Computed values

Task: estimate the DFT-r2SCAN result for W3CuAl2 (P2/m).
Answer: density 12.52 g/cm³, mean distance to the nearest neighbour 2.613 Å, lattice constant a 4.947 Å, lattice constant b 2.677 Å, lattice constant c 6.733 Å and β of the conventional cell 95.81 °

Q: What does DFT-HSE06 give for C54 TiSi2 (Fddd) (+2.4% uniaxial strain along [100])?
A: The lowest optical phonon at the zone centre (negative if imaginary) is 179.5 cm⁻¹.

Task: estimate the PET-OMat-S (machine-learned potential) result for NbWMoO9 (P3m1).
Answer: volume 15 Å³ per atom

Q: What does BEEF-vdW give for Y3TaO7 (Cmcm)?
A: The formation energy is -3.5 eV per atom.

Q: What does DFT-PBEsol give for Pb2Fe2OS2F2 (I4/mmm) (at 6 GPa) (remark: doubtful: two programs disagree under PBEsol)?
A: The magnetic moment is 0.6 μB per atom.

Task: estimate the DFT-r2SCAN result for C54 RuAl2 (-3% biaxial strain in the (001) plane, other dimensions held) (remark: without LO-TO splitting).
Answer: highest zone-center phonon 505 cm⁻¹

Q: What does DFT-HSE06 give for stannite Ag2ZnSnS4 (-0.5% biaxial strain in the (110) plane)?
A: The lattice constant a is 5.513 Å, the lattice constant c is 12.16 Å, the density is 4.746 g/cm³, the mean distance to the nearest neighbour is 2.420 Å, the shortest distance from Ag to its first shell of neighbours is 2.555 Å and the longest distance from Ag to its first shell of neighbours is 2.559 Å.
Experimentally, unstrained Ag2ZnSnS4 (pirquitasite, I-4) has a density of 4.822 g/cm³ (calculated from X-ray cell, X-ray diffraction). Experimentally, unstrained Ag2ZnSnS4 (pirquitasite, stannite type, I-42m) has a = 5.786, c = 10.829 Å.

Task: estimate the PET-MAD-S 1.6 (machine-learned potential) result for ordered Li0.5Na0.5AlS2 (I-4).
Answer: volume 22 Å³ per atom